Within optB88-vdW//r2SCAN+rVV10, the reaction O-H* + MoO2Cl2 → O-MoO2Cl* + HCl at a full inhibitor layer of (dimethylamino)dimethyl(octyl)silane (bound by SiMe2(nOct)(NMe2) + H* → SiC10H23* + C2H7N; 2.7 per nm²) on amorphous Al2O3 with 7.2 OH per nm² (1.11 nm² cell) (remark: not checked against measurements; one patch of a glass that a learned potential made; the slab has a lower form) is found to have a reaction energy (from the separated reactants to the separated products) of 0.09 eV.
Within transition-state theory on optB88-vdW//r2SCAN+rVV10, trichloro(cyclopentadienyl)hafnium adsorbed on a full inhibitor layer of butanethiol (bound by BuSH + OH* → C4H9S* + H2O; 3.3 per nm²), less one molecule per cell, on amorphous HfO2 with 6.7 OH/nm² (A = 1.19 nm² per cell) (remark: not checked against measurements; one patch of a glass that a learned potential made; with estimated vibrations) is found to have a Arrhenius activation energy of molecular desorption (250 °C) of 1.58 eV, a log10 of the rate constant of molecular desorption in s⁻¹ (150 °C) of -0.4, a log10 of the rate constant of molecular desorption in s⁻¹ (250 °C) of 3.2 and a log10 of the rate constant of molecular desorption in s⁻¹ (350 °C) of 5.7.
The reaction HfCl4 → HfCl3* + Cl* at a full inhibitor layer of thiophene (bound by thiophene → C4H3S* + ½ H2; 4.7 per nm²), less one molecule per cell, on bare Cu(111) (1.48 nm² cell) was studied in rev-vdW-DF2//r2SCAN+rVV10 (remark: not checked against measurements; an unconfirmed saddle; the inhibitors move aside, over an unknown barrier), where its transition-state energy (relative to the separated reactants) equals -0.17 eV, its activation barrier (from the adsorbed state) equals 0.13 eV and its shift of the transition-state energy by the inhibitor (inhibited less uninhibited surface, each at its best site) equals 0.47 eV.
Within transition-state theory on rev-vdW-DF2//r2SCAN+rVV10, the reaction HfCl4 → HfCl3* + Cl* at a full inhibitor layer of butanethiol (bound by BuSH → C4H9S* + ½ H2; 6.1 per nm²), less one molecule per cell, on clean W(110) surface (1.48 nm² supercell, gas pressure 10 Pa) (remark: not checked against measurements; from a constrained structure, not a true saddle; the inhibitors move aside, over an unknown barrier; the product can fall back, so it assumes a further step that takes 1 s; the reference layer relaxed to a lower form; the top may be a constrained point on the way into the layer; the top of the way in, as none of the reaction's own was located; with estimated vibrations) is found to have a log10 of the net rate per site in s⁻¹, ignoring competing reactions (150 °C) of -11.0, a log10 of the net rate per site in s⁻¹, ignoring competing reactions (250 °C) of -9.2 and a log10 of the net rate per site in s⁻¹, ignoring competing reactions (350 °C) of -9.5.
Within transition-state theory on HSE06-D3(BJ)//r2SCAN+rVV10, the reaction C4H7O2* + H2O → nPrCOOH + OH* at a full inhibitor layer of butanoic acid (bound by nPrCOOH + NH2* → C4H7O2* + NH3; 4.3 per nm²) on non-crystalline Si3N4 with 4.3 surface NH2 and 4.3 surface NH per square nanometer (1.16 nm² supercell, gas pressure 10 Pa) (remark: r2SCAN+rVV10 missed its lab check on layers' densities and losses; a higher saddle may lie on the way; a lower path may exist; an unconfirmed saddle; its edge-sharing tetrahedra may be unusually reactive; one patch of a glass that a learned potential made; the loss may only thin the layer; the slab has a lower form; with estimated vibrations) is found to have a log10 of the net rate per site in s⁻¹, ignoring competing reactions (150 °C) of -1.9, a log10 of the net rate per site in s⁻¹, ignoring competing reactions (250 °C) of -0.9, a log10 of the net rate per site in s⁻¹, ignoring competing reactions (350 °C) of -0.3 and a log10 of the net rate per site in s⁻¹, ignoring competing reactions (450 °C) of 0.3.
The reaction O-H* + Ru(tmm)(CO)3 → O-Ru(CO)3(tmm·H)* (Ru(tmm)(CO)3 = tricarbonyl(trimethylenemethane)ruthenium) at a full inhibitor layer of (tert-butyl)(dimethylamino)dimethylsilane (bound by SiMe2(tBu)(NMe2) + H* → SiC6H15* + C2H7N; 0.7 per nm²) on methylated a-SiO2 slab modeling SiOCH, bearing 2.8 Si-CH3 groups and 1.4 OH groups per nm² (1.45 nm² supercell, gas pressure 10 Pa) was studied in transition-state theory on HSE06-D3(BJ)//r2SCAN+rVV10 (remark: not checked against measurements; one patch of a glass that a learned potential made; the slab may have a lower form; with estimated vibrations), where its Arrhenius activation energy of the reaction from the adsorbed state (250 °C) equals 1.87 eV, its log10 of the rate constant of the reaction from the adsorbed state in s⁻¹ (250 °C) equals -4.9, its log10 of the reverse rate constant in s⁻¹ (250 °C) equals 4.5 and its log10 of the forward rate per site in s⁻¹, ignoring the reverse reaction (250 °C) equals -13.2.
Within transition-state theory on optB88-vdW//r2SCAN+rVV10, the reaction C12H28NSi* + H2 → SiMe2(nOct)(NMe2) + H* at a full inhibitor layer of (dimethylamino)dimethyl(octyl)silane (bound by SiMe2(nOct)(NMe2) → SiC12H28N* + ½ H2; 1.1 per nm²) on clean (100) surface of TiN (1.78 nm² supercell, gas pressure 10 Pa) (remark: r2SCAN+rVV10 missed its lab check on layers' densities and losses; crowded by its periodic images; the reference surface relaxed to a lower form) is found to have a Arrhenius activation energy of the reaction from the adsorbed state (250 °C) of 0.65 eV, a log10 of the rate constant of the reaction from the adsorbed state in s⁻¹ (250 °C) of 5.5, a log10 of the reverse rate constant in s⁻¹ (250 °C) of 2.7 and a log10 of the reaction probability per collision (250 °C) of -13.9.
Within transition-state theory on optB88-vdW//r2SCAN+rVV10, the reaction [C2H4S2]H* + Hf(NMe2)4 → [C2H4S2]Hf(NMe2)3* + HNMe2 (Hf(NMe2)4 = tetrakis(dimethylamido)hafnium) at a full inhibitor layer of 1,2-ethanedithiol (bound by ethanedithiol → C2H5S2* + ½ H2; 3.2 per nm²), less one molecule per cell, on bare Ru(0001) (1.57 nm² cell, gas at 10 Pa) (remark: not checked against measurements; with estimated vibrations) is found to have a Arrhenius activation energy of the reaction from the adsorbed state (250 °C) of 0.14 eV, a log10 of the rate constant of the reaction from the adsorbed state in s⁻¹ (250 °C) of 7.3, a log10 of the reverse rate constant in s⁻¹ (250 °C) of 1.5, a Arrhenius activation energy of desorption of the gaseous product (250 °C) of 0.70 eV, a log10 of the rate constant of desorption of the gaseous product in s⁻¹ (250 °C) of 11.3 and a log10 of the reaction probability per collision (250 °C) of -0.7.